compound	symmetry	case	method	result
TaNbCo$_{4}$	F$\bar{4}$3m	neutral tantalum vacancy defect, 24-atom cell	PBEsol	average DOS within approximately ±0.4 eV of the Fermi level 1.399 states/eV per atom; total spin moment per cell 0.051 μ_B; largest on-site spin moment 0.005 μ_B
(110) Hf surface	Fm$\bar{3}$m	4.7 Å film	PBEsol	average nearest-neighbor distance ⟨d$_{NN}$⟩ 2.943 Å; film thickness (nucleus to nucleus) 2.880 Å; minimum interatomic distance 2.880 Å
PdAuSn8	C2	Bi substituting for Sn (site 2 of 2), 1 in 24	PBE	average DOS within approximately ±0.4 eV of the Fermi level 0.401 states/eV per atom
RuNi$_{3}$	Pmmn	-	PBEsol	V/N 11 Å³ per atom